## GeSb2S4, sheet, +1% biaxial strain in its plane
RPBE results
remark: doubtful
electron affinity: 4.91 eV

## SnSi2CGe2 [Imm2]
GGA-PBEsol results
volume per atom: 19.0 Å³ per atom

## HfPtSe4 [P2/m, no. 10], +1.5% biaxial strain in the (100) plane
r²SCAN results
computed Eg^dir: 0.705 eV

## Pb3MgS4 [R-3m, no. 166]
PET-MAD-S 1.6 (machine-learned potential) results
bulk elastic modulus: 60 GPa

## Zn2SiGeP4 [Pc, no. 7]
LDA results
formation energy: -0.27 eV/atom

## ZrNbN2 [R-3m, no. 166]
r²SCAN results
crystallographic density Dx: 7.752 g/cm³
mean nearest-neighbour distance: 2.244 angstrom

## wurtzite GeC, started as wurtzite
GGA-PBEsol results
bulk elastic modulus: 186 GPa

## ordered Rb0.4K0.6Cl [C2/m, no. 12]
PBE+rVV10L results
computed bandgap: 5.05 eV

## Dy3Fe2Si7 [Cmmm, no. 65]
GGA-PBE results
volume per atom: 16.7 Å³ per atom

## cubic perovskite KPbBr3 [Pm-3m]
GGA-PBEsol results
crystallographic density Dx: 4.010 g/cm³
mean nearest-neighbour distance: 3.173 angstrom
unit cell dimension a: 5.860 angstrom
avg. NN distance at the K site (12 neighbors): 4.144 angstrom

## Cd5MnSe2Te4 [Cm, no. 8]
GGA-PBE results
net spin moment: 0.42 μB/atom

## zinc-blende CuBr, +2% biaxial strain in the (001) plane
HSE results
computed bandgap: 1.25 eV
lab value: unstrained CuBr (cubic, F-43m): band gap 2.94 eV (293 K)

## TaSiC2 [P63mc], +0.75% biaxial strain in the (0001) plane
GGA-PBEsol results
unit cell dimension a: 3.214 angstrom
unit cell dimension c: 11.01 angstrom
crystallographic density Dx: 7.862 g/cm³
mean nearest-neighbour distance: 1.964 angstrom
minimum first-shell coordination distance d_min of Ta: 2.046 angstrom
maximum first-shell bond length around tantalum: 2.148 angstrom

## hexagonal FeSe [P6_3/mmc, no. 194], -0.75% biaxial strain in the (0001) plane
LDA results
D(E) averaged from about 0.2 eV below to about 0.2 eV above EF: 1.208 states/eV per atom
Fermi velocity averaged over the Fermi surface: 2.678 10⁵ m/s
spin polarisation of the electronic states near the Fermi level: -44.08 %
maximum site-projected spin moment: 2.012 μB

## TiVO4 [I-4m2, no. 119], -3% biaxial strain in the (110) plane
GGA-PBE results
volume per atom: 11.0 Å³ per atom

## HfTiNbN3 [P-3m1, no. 164], P-3m1 order with 33% unlike pairs
LDA results
D(E) averaged from about 0.4 eV below to about 0.4 eV above EF: 0.403 states/eV per atom